formula, system, method, remark, result
bare Cu(111) surface, "inhibitor layer of CF3C2H4SH (bound by CF3C2H4SH → C3H4SF3* + ½ H2), surface cell area 1.48 nm², 0.7 molecules nm⁻²", r2SCAN+rVV10, -, "projected vdW area of the molecules per unit surface area, overlaps counted once 0.21; largest pinhole diameter 9.0 Å; average height of each molecule's highest atom above the surface 5.1 Å"
hydroxylated (0001) surface of hexagonal La2O3 with 10.0 OH groups per nm², "reaction Ru(tmm)(CO)3 → RuC7H6O3* (in which the surface's O-H bond parts; Ru(tmm)(CO)3 = tricarbonyl(trimethylenemethane)ruthenium) at a full inhibitor layer of aniline (bound by aniline + OH* → C6H6N* + H2O; 3.3 per nm²), less one molecule per cell,, slab cell with a surface area of 1.20 nm²", optB88-vdW//r2SCAN+rVV10, "not checked against measurements; other bonds change too; the slab has a lower form; the surface has many forms, and lower ones may exist", "final-state energy with products adsorbed, relative to reactants at infinite separation -0.78 eV"
clean TiN(100) surface, "MoO2Cl2 adsorbed on a full inhibitor layer of 1,2-ethanedithiol (bound by ethanedithiol → C2H5S2* + ½ H2; 3.4 per nm²), less one molecule per cell,, slab cell with a surface area of 1.78 nm²", transition-state theory on optB88-vdW//r2SCAN+rVV10, not checked against measurements; the reference layer relaxed to a lower form; with estimated vibrations, kB T² d ln k_des/dT for molecular desorption at 400 °C 2.78 eV; log10(k_des/s⁻¹) for molecular desorption at 250 °C -7.7; log10(k_des/s⁻¹) for molecular desorption at 400 °C -1.7; log10(k_des/s⁻¹) for molecular desorption at 550 °C 2.1
OH-functionalized 4H-SiC(0001) with one group on each top-layer Si atom, "reaction O-H* + Ru(dmbd)(CO)3 → O-Ru(CO)3(dmbd·H)* (Ru(dmbd)(CO)3 = tricarbonyl(2,3-dimethylbutadiene)ruthenium), 10 Pa gas pressure, 0.98 nm² cell", transition-state theory on optB88-vdW//r2SCAN+rVV10, r2SCAN+rVV10 missed its lab check on sticking probabilities; on the hexagonally stacked one of this polytype's two terraces; with estimated vibrations, "log10 of the first-order rate constant for reaction of the adsorbed species, in s⁻¹, at 250 °C -8.6"
amorphous HfO2 with 6.7 OH/nm² after Ru(chd)(CO)3 → Ru(chd)(CO)2* + CO, "reaction Ru(chd)(CO)2* + H2 → Ru(chd)(CO)(H2)* + CO, 10 Pa gas pressure, 1.19 nm² cell", transition-state theory on r2SCAN+rVV10, not checked against measurements; one patch of a glass that a learned potential made; with estimated vibrations, "log10(ν / s⁻¹) of the reaction out of the adsorbed state at 250 °C 12.1; log10 of the first-order rate constant for reaction of the adsorbed species, in s⁻¹, at 250 °C -2.6"
bare W(110) surface, "reaction Hf(NMe2)4 → Hf(NMe2)3* + NMe2* (Hf(NMe2)4 = tetrakis(dimethylamido)hafnium) at a full inhibitor layer of octylphosphonic acid (bound by OctPO3H2 → PC8H18O3* + ½ H2; 5.4 per nm²), slab cell with a surface area of 1.48 nm²", r2SCAN+rVV10, "not checked against measurements; a surface atom is drawn up, over an unknown barrier; from a constrained structure, not a true saddle; its electronic state is in doubt; the inhibitors move aside, over an unknown barrier", "TS energy relative to separated reactants 14.84 eV; barrier height measured from the adsorbed state 15.45 eV; ΔE‡ shift of the TS level by the inhibitor (inhibited − uninhibited, best site on each) 18.43 eV"
fluorine-functionalized amorphous Al2O3 at a coverage of 7.2 F/nm², "reaction F* + HfCl4 → Cl* + HfFCl3 at a full inhibitor layer of aniline (bound by aniline → aniline*; 0.9 per nm²), 10 Pa gas pressure, 1.11 nm² cell", transition-state theory on optB88-vdW//r2SCAN+rVV10, not checked against measurements; in the adsorbed product the ligand only bridges to the surface; one patch of a glass that a learned potential made; the slab has a lower form; with estimated vibrations, "log10 of the rate constant of the reverse reaction in s⁻¹ at 250 °C 10.3; Ea for desorption of the gaseous product (Arrhenius, 250 °C) 1.18 eV; common logarithm of k_des in s⁻¹ for the volatile product at 250 °C 6.3"
α-cristobalite SiO2(101) surface with a single-silanol density of 4.9 nm⁻², "reaction O-H* + MoCl5 → O-MoCl4* + HCl at a full inhibitor layer of (dimethylamino)trimethylsilane (bound by SiMe3(NMe2) + H* → SiC3H9* + C2H7N; 2.5 per nm²), less one molecule per cell,, 10 Pa gas pressure, 1.63 nm² cell", transition-state theory on rev-vdW-DF2//r2SCAN+rVV10, not checked against measurements; an unconfirmed saddle; with estimated vibrations, "Arrhenius Ea of the reaction from the adsorbed state at 400 °C 0.47 eV; log10 of the first-order rate constant for reaction of the adsorbed species, in s⁻¹, at 400 °C 7.2; log10 of the rate constant of the reverse reaction in s⁻¹ at 400 °C 10.9; log10 of the fraction of impinging molecules that react at 400 °C -5.3"
amorphous MoO3 with 4.1 OH/nm² (model of the native oxide on Mo), "reaction O-H* + MoO2Cl2 → O-MoO2Cl* + HCl at a full inhibitor layer of ethanol (bound by EtOH + OH* → C2H5O* + H2O; 3.4 per nm²), less one molecule per cell,, slab cell with a surface area of 1.46 nm²", rev-vdW-DF2//r2SCAN+rVV10, not checked against measurements; a structure isn't fully relaxed; one patch of a glass that a learned potential made, "reaction energy including product desorption, relative to the separated reactants 0.02 eV"
bare Ru(0001), "reaction Ru(tmm)(CO)3 → C7H5O3Ru* + H* (by C-H scission; Ru(tmm)(CO)3 = tricarbonyl(trimethylenemethane)ruthenium) at a full inhibitor layer of 1-hexene (bound by BuCHCH2 → C6H11* + ½ H2; 4.4 per nm²), 1.57 nm² cell", optB88-vdW//r2SCAN+rVV10, "not checked against measurements; an unconfirmed saddle; the inhibitors move aside, over an unknown barrier", "TS energy relative to separated reactants 1.60 eV; barrier height measured from the adsorbed state 2.33 eV; ΔE‡ shift of the TS level by the inhibitor (inhibited − uninhibited, best site on each) 4.32 eV"
"pristine cubic TaN(100), distorted", "reaction HfCp2Cl2 → C10H9Cl2Hf* + H* (by C-H scission, with the H going to the surface's N; HfCp2Cl2 = dichlorobis(cyclopentadienyl)hafnium), 10 Pa gas pressure, 1.54 nm² cell", transition-state theory on optB88-vdW//r2SCAN+rVV10, "r2SCAN+rVV10 missed its lab check on sticking probabilities; a structure isn't fully relaxed; its electronic state is in doubt; the ideal slab's distortion is peculiar to this cell; the product can fall back, so it assumes a further step that takes 1 s; with estimated vibrations", "log10(r_net / s⁻¹) per site at 150 °C, competing reactions neglected -3.5; log10(r_net / s⁻¹) per site at 250 °C, competing reactions neglected -2.8; log10(r_net / s⁻¹) per site at 350 °C, competing reactions neglected -2.4; log10(r_net / s⁻¹) per site at 450 °C, competing reactions neglected -2.0"
OH-covered wurtzite CoO(0001) (5.7 bridging OH/nm²) as a model for the native oxide on Co, "reaction C4H12NSi* + H2 → C4H13NSi + H* at a full inhibitor layer of bis(dimethylamino)dimethylsilane (bound by SiMe2(NMe2)2 + H* → SiC4H12N* + C2H7N; 2.8 per nm²), 10 Pa gas pressure, 1.40 nm² cell", transition-state theory on rev-vdW-DF2//r2SCAN+rVV10, r2SCAN+rVV10 missed its lab check on layers' densities and losses; a higher saddle may lie on the way; this method nearly closes the oxide's gap; with estimated vibrations, "log10 of the first-order rate constant for reaction of the adsorbed species, in s⁻¹, at 250 °C -11.2"
bare Mo(110) surface, "WCl5 adsorbed, 10 Pa gas pressure, 1.12 nm² cell", transition-state theory on r2SCAN+rVV10, -, "log10 of the fractional coverage of physisorbed or chemisorbed intact molecules in equilibrium with the gas at 250 °C, not counting reactions 0.0"